Calculated properties

According to HSE06-D3(BJ)//r2SCAN+rVV10, the reaction BCl2* + H* → BCl* + HCl(g) (elimination from an adsorbed fragment; the group's Cl leaves with the other site's H, and its B atom bonds to that site) at the two atoms of one dimer (Ge-BCl2 and Ge-H) on otherwise H-covered Ge(001)-2×1 (2.56 nm² cell) (remark: not checked against measurements) has an E$_{a}$ of 2.54 eV.

According to r²SCAN, Ga migration by the vacancy mechanism in TiSi (space group Pnma) (on Si's site, paired with a vacancy of Si, axes b < c < a) (remark: this method missed its lab check) has a Q at fixed vacancy concentration of 3.00 eV.

According to r2SCAN+rVV10, a Si atom (bonded to C and 3 Cl) of intact adsorbed SiMeCl3 on Ru(0001) surface with a 1/4 ML p(2×2) oxygen adlayer in hcp hollow sites (adsorbed at a surface density of 0.99 × 10¹⁴ per cm²) (remark: at best metastable, as a reacted form is lower) has a Si–C bond length of 1.83 angstrom, a Si-Cl bond length (min) of 2.03 angstrom, a longest Si-Cl bond distance of 2.10 angstrom and a height relative to the topmost heavy atom of the surface before adsorption of 2.8 angstrom.

At the RPBE//rev-vdW-DF2 level, CHCHCHCHCHCH* + O* → CHCHCHCCHCH* + OH* on Rh(100) shows a transition-state energy relative to the separately adsorbed reactants of 1.66 eV.

At the G0W0@ωB97X-D3(BJ)//ωB97X-D3(BJ) level, gaseous CoF2(NH2) (name: amidodifluorocobalt) (remark: not checked against measurements) shows an E$_{B}$ of occupied level 1 (numbered from the HOMO, degenerate levels grouped) of 10.9 eV, an E$_{B}$ of occupied level 2 (numbered from the HOMO, degenerate levels grouped) of 11.4 eV, an E$_{B}$ of occupied level 3 (numbered from the HOMO, degenerate levels grouped) of 11.7 eV, an E$_{B}$ of occupied level 4 (numbered from the HOMO, degenerate levels grouped) of 12.1 eV, an E$_{B}$ of occupied level 5 (numbered from the HOMO, degenerate levels grouped) of 12.9 eV and an E$_{B}$ of occupied level 6 (numbered from the HOMO, degenerate levels grouped) of 13.5 eV.

According to PBEsol, Sr,Nb co-doped antipolar orthorhombic Pbca ZrO$_{2}$ with 3.12% Sr and 6.25% Nb on the cation sites (fully relaxed Zr$_{29}$Nb$_{2}$SrO$_{64}$ supercell, one special quasi-random structure) (remark: not checked against measurements) has a shortest cell edge in the pseudocubic setting of 5.027 angstrom, an intermediate pseudocubic lattice parameter of 5.081 angstrom and a longest edge of the pseudocubic cell of 5.252 angstrom.

According to RPBE on r2SCAN geometries, niobium impurity atoms dissolved in zirconium carbide (space group Fm$\bar{3}$m) (chemical-potential range limited by precipitation of the pure elements or by vacancies forming spontaneously, without other compounds as competing phases) (remark: the same calculation in r2SCAN missed its lab check; this route is in doubt) has an equilibrium activation energy for diffusion by the Zr vacancy mechanism, relative to its most stable site (Zr-rich limit) of 11.23 eV and an equilibrium activation energy Q for diffusion via Zr vacancies in the C-rich limit, measured from its lowest-energy site of 10.36 eV.

At the r2SCAN ΔSCF on r2SCAN+rVV10 geometries level, a C atom (bonded to 2 H, C and Ga; C-C 1.53 Å, C-Ga 1.98 Å; one of 2 alike) of intact adsorbed GaEt3 on OH-terminated m-ZrO$_{2}$($\bar{1}$11) (4.5 bridging OH nm⁻²) (adsorbed at a surface density of 0.75 × 10¹⁴ per cm²) (remark: not checked against measurements; a bond of the surface opens) shows a core-level C 1s binding-energy shift relative to C bonded to 2 H, C and Ga in gaseous GaEt3 of -1.48 eV, a ΔBE_initial(C 1s) vs C bonded to 2 H, C and Ga in gas-phase GaEt3 of -0.62 eV and a final-state (screening) part of the C 1s shift (relative to C bonded to 2 H, C and Ga in gaseous GaEt3) of -0.86 eV.